DFT results

compound; space group; system; theory; remark; result
Ta5N6; No. 193; substitutional yttrium impurity at the tantalum site (YTa), energetically preferred site among the inequivalent ones; RPBE on r2SCAN geometries; not checked against measurements; solution energy of Y relative to bulk Y and bulk Ta -1.26 eV
Ge(100)-(2×1), with one SH and one H on each dimer, and every SH on the same side of the row; -; "band of the Hf-N stretch of N bonded to two C and Hf (mixed with the rock of CH3 bonded to N; symmetric N-C stretch of CH3 bonded to N; 2 modes per cell) at the reacting site after the step S-H* + Hf(NMe2)4 → S-Hf(NMe2)3* + HNMe2, 1.3 nm² cell"; r2SCAN+rVV10; the product may have lower forms; "harmonic vibrational frequency (intensity-weighted average) 544 cm⁻¹; ω_harm (D in place of H) 483 cm⁻¹"
monoclinic Ga2O3; -; lithium-nitrogen pair (Li_{i}–N_{O}), charge +1, spin 1/2, on the O site with 3 Ga at a mean 1.87 Å, about C1 symmetry, nucleus: Ga with 3 O at 1.83 to 1.86 Å and 1 N at 1.89 Å, 1.89 Å from the atom with the most spin; r2SCAN on HSE06 geometries; "the isotropic part lacks core polarization; in a test radical the isotropic part was over 25% off the all-electron value"; "isotropic hf interaction constant a of ⁶⁹Ga -132 MHz; ⁶⁹Ga anisotropic hyperfine parameter b (A∥ = a + 2b) 3.15 MHz"
V_O with 2 added H near the a-La2O3/a-HfO2 interface; -; 0.5 Å from interface 1 on the amorphous HfO2 side; TASK; "one site in one model; a metastable level in HSE06; the glass itself may hold the carrier; the passivant doesn't stay bonded at the defect; includes a wider rearrangement of the stack; its depth differs with its charge; the same calculation in HSE06 missed its lab check"; E(+3/+2) − EV, with EV of amorphous La2O3 0.45 eV